With DFT (PBEsol), we obtain for Be2CdZn2Te5 (beryllium cadmium zinc telluride) (I-4m2) a lowest zone-center optical phonon frequency (negative if imaginary) of 32.96 cm^-1, a one-third of the trace of the high-frequency dielectric tensor of 8.451 and an isotropically averaged refractive index n(λ → ∞) of 2.907. With r2SCAN meta-GGA, we obtain for ZnMoO4 (zinc molybdenum oxide) (P2/c) (-1.5% [001] uniaxial strain) a lowest zone-center optical phonon frequency (negative if imaginary) of 91.28 cm^-1. Calculations on Ta2W3Nb2 intermetallic (R-3m) with DFT (PBEsol) yield a lowest zone-center optical phonon frequency (negative if imaginary) of 125.2 cm^-1, a phonon-limited in-plane resistivity ρab at 300 K of 8.076 μΩ cm, a phonon-limited electrical resistivity ρc at 300 K of 8.206 μΩ cm, an electron-phonon coupling strength λ of 0.442 and an electron mean free path (EMFP) at 300 K of 8.673 nm. With r2SCAN meta-GGA, we obtain for MoRu4Co intermetallic (R3) a lowest zone-center optical phonon frequency (negative if imaginary) of 146.7 cm^-1. With HSE06 hybrid DFT, we obtain for L12 VPt3 a lowest zone-center optical phonon frequency (negative if imaginary) of 123.4 cm^-1. Calculations on Ti3Pt (Pm-3n) (at 1.5 GPa) with r2SCAN meta-GGA yield a lowest zone-center optical phonon frequency (negative if imaginary) of 118.1 cm^-1. With HSE06 hybrid DFT, we obtain for Ti2CSi (P63/mmc) a lowest zone-center optical phonon frequency (negative if imaginary) of 123.5 cm^-1. With DFT (PBEsol), we obtain for HfTiSnO6 (P312) (at 3 GPa) a lowest zone-center optical phonon frequency (negative if imaginary) of 63.47 cm^-1, a one-third of the trace of the high-frequency dielectric tensor of 5.594, an isotropically averaged refractive index n(λ → ∞) of 2.365 and a ne − no of -0.225. With r2SCAN meta-GGA, we obtain for AgZnVO4 (silver zinc vanadium oxide) (I-4) (biaxially strained by +1.6% in the (100) plane) a lowest zone-center optical phonon frequency (negative if imaginary) of 62.65 cm^-1. Calculations on Hg3SSeTe (P3m1) with r2SCAN meta-GGA yield a lowest zone-center optical phonon frequency (negative if imaginary) of 15.28 cm^-1. Calculations on NiPt3 intermetallic (Pm-3m) (lattice parameters set to TaPt3 values) with EAM (force field) yield a lowest zone-center optical phonon frequency (negative if imaginary) of 49.12 cm^-1. With HSE06 hybrid DFT, we obtain for Ti6PdPt intermetallic (Pm-3) a lowest zone-center optical phonon frequency (negative if imaginary) of 126.8 cm^-1. With HSE06+D3(BJ), we obtain for InSbS3 (Cmc21) a lowest zone-center optical phonon frequency (negative if imaginary) of 34.62 cm^-1. Calculations on Sn3NO4F3 (R3) (at a pressure of 5 GPa) with DFT (PBEsol) yield a lowest zone-center optical phonon frequency (negative if imaginary) of 32.96 cm^-1. With PET-MAD-S 1.6 (machine-learned potential), we obtain for Al3Ni2 intermetallic (Immm) (biaxially strained by +2% in the (100) plane) a lowest zone-center optical phonon frequency (negative if imaginary) of 83.69 cm^-1. Calculations on chalcopyrite AgInTe2 with HSE06 hybrid DFT yield a lowest zone-center optical phonon frequency (negative if imaginary) of 32.25 cm^-1.